We ran LAK on r²SCAN geometries on an In atom (bonded to 5 O at 2.07 to 2.20 Å) in amorphous In-Zn oxide (In:Zn = 5:1) (defect-free, quenched sample 6) (remark: such values missed their lab check, which had only other elements; a learned potential made the glass) and found that its quadrupole coupling C_Q of ¹¹⁵In is -140 MHz.
We ran r²SCAN with semicore states on an In atom (bonded to 6 O at 2.10 to 2.24 Å) in amorphous In-Ga oxide (In:Ga = 2:1) (defect-free, quenched sample 3) (remark: such values missed their lab check, which had only other elements; a learned potential made the glass) and found that its quadrupole coupling C_Q of ¹¹⁵In is 136 MHz.
When an In atom (neighbours O at 2.03, 2.08, 2.22 and 2.22 Å; H at 1.82 Å; nearest metal Ga at 2.92 Å; 1.82 Å from the defect) at an O vacancy holding one H (charge +1; as H on metal; the missing O was bonded to 3 In and 1 Ga; nearest metals In at 2.0 Å, In at 2.1 Å, Ga at 2.4 Å, In at 2.6 Å and In at 3.8 Å) in amorphous In-Ga oxide (In:Ga = 1:1) is calculated with HSE06 on r²SCAN geometries (remark: such values missed their lab check, which had only other elements; a learned potential made the glass), the quadrupole coupling C_Q of ¹¹⁵In is 215 MHz and the field-gradient asymmetry η is 0.56.
We ran r²SCAN on an In atom (bonded to 6 O; 2.72 Å from the defect) at interstitial H (charge -1; as a hydroxyl; nearest metals Zn at 2.5 Å, In at 2.6 Å, In at 2.7 Å, In at 2.7 Å and In at 2.7 Å) in amorphous InGaZnO4 generated with a cooling rate of 3 K/ps (remark: such values missed their lab check, which had only other elements; a learned potential made the glass; metals trap two of the electrons, and in HSE06 such forms are almost never as stable as charge +1; includes a lasting rearrangement of the glass) and found that its quadrupole coupling C_Q of ¹¹⁵In is -137 MHz and its field-gradient asymmetry η is 0.44.
We ran LAK on r²SCAN geometries on an In atom (bonded to 6 O; 2.32 Å from the defect) at an O vacancy holding one H (charge +1; as H on metal; the missing O was bonded to 3 In; nearest metals In at 2.0 Å, In at 2.1 Å, In at 2.3 Å, Zn at 2.8 Å and Ga at 3.3 Å) in non-crystalline In–Ga–Zn oxide with [In]:[Ga]:[Zn] = 3:1:1 (remark: such values missed their lab check, which had only other elements; a learned potential made the glass; includes a lasting rearrangement of the glass) and found that its quadrupole coupling C_Q of ¹¹⁵In is -205 MHz.
We ran HSE06 on r²SCAN geometries on an In atom (bonded to 6 O; 2.93 Å from the defect) at interstitial H (charge +1; as a hydroxyl; nearest metals In at 2.4 Å, In at 2.6 Å, In at 2.6 Å, In at 2.8 Å and In at 2.9 Å) in amorphous indium-gallium oxide (3:1 In:Ga) (remark: such values missed their lab check, which had only other elements; a learned potential made the glass) and found that its quadrupole coupling C_Q of ¹¹⁵In is -139 MHz.